Simulation summary

Within r2SCAN meta-GGA, rhombohedral Mg3 Mo1 O6 (R3, no. 146) is found to have a r2SCAN gap without SOC of 2.82 eV.